Calculated properties

## α-cristobalite SiO<sub>2</sub>(101) surface with 4.9 NH<sub>2</sub> groups per nm², etch step (*O)3Si(NH2) + HF(g) + HF(g) → (*O)3SiF + HF(g) + NH3(g) (HF replacing NH2, with a second HF as the proton's relay), 1.63 nm² surface cell
transition-state theory on rev-vdW-DF2//r²SCAN+rVV10 results
remark: r2SCAN+rVV10 missed its lab check on barriers; the products lie above the transition state; the surface is metastable, as it has a lower form
base-10 logarithm of the first-order rate constant in s⁻¹ for reaction of the adsorbed reactant at 25 °C: -0.6
base-10 logarithm of the first-order rate constant in s⁻¹ for reaction of the adsorbed reactant at 250 °C: 5.4
base-10 logarithm of the first-order rate constant in s⁻¹ for reaction of the adsorbed reactant at 600 °C: 8.6

## otherwise adsorbate-free Ge(001)-(2×1), reaction PH* → P* + H* (decomposition of an adsorbed fragment; the group's H moves to a surface Ge atom that is two bonds from its site) bridging the two atoms of one dimer (Ge and Ge), 2.56 nm² surface cell
transition-state theory on HSE06-D3(BJ)//r²SCAN+rVV10 results
remark: r2SCAN+rVV10 missed its lab check on barriers; other bonds change too; the surface rearranged as it relaxed
lg(k/s⁻¹) at 300 °C: 2.0
lg(k/s⁻¹) at 400 °C: 3.7
lg(k/s⁻¹) at 500 °C: 4.9